GeS2 glass, reaction Ge-S + H2 → Ge-H + H-S of one molecule with one Ge-S bond, single typical site: bond length 2.26 Å, Ge under attack with 4 S neighbors, departing S with 2 Ge neighbors and a bond angle of 82°
functional: transition-state theory on r2SCAN+rVV10
remark: not checked against measurements; a learned potential made the glass; no tunnelling or back reaction
log10 of the prefactor in s⁻¹ (including the zero-point term, 25 °C): 12.1
log10 of the rate constant in s⁻¹ (once the molecule is beside the bond, 400 °C): -2.0
log10 of the rate per bond in s⁻¹ (in equilibrium with the gas at 1 bar, 400 °C): -8.4
log10 of the prefactor in s⁻¹ (including the zero-point term, 400 °C): 12.0
log10 of the rate constant in s⁻¹ (once the molecule is beside the bond, 900 °C): 3.9
log10 of the rate per bond in s⁻¹ (in equilibrium with the gas at 1 bar, 900 °C): -1.5

amorphous SiOₓ with x = 1.75 (modelled as Si40O70), reaction Si-O + H2 → Si-H + H-O of one molecule with one Si-O bond, at one 1.65 Å bond picked for a low transition state, with the attacked Si bonded to 3 O and 1 Si, and the leaving O to 2 Si at an angle of 135° to the bond
functional: transition-state theory on r2SCAN+rVV10
remark: not checked against measurements; the glass is a bond-switching model; no tunnelling or back reaction
log10 of the prefactor in s⁻¹ (including the zero-point term, 25 °C): 10.6
log10 of the rate constant in s⁻¹ (once the molecule is beside the bond, 400 °C): -4.7
log10 of the rate per bond in s⁻¹ (in equilibrium with the gas at 1 bar, 400 °C): -7.8
log10 of the prefactor in s⁻¹ (including the zero-point term, 400 °C): 10.4
log10 of the rate constant in s⁻¹ (once the molecule is beside the bond, 900 °C): 1.5
log10 of the rate per bond in s⁻¹ (in equilibrium with the gas at 1 bar, 900 °C): -1.6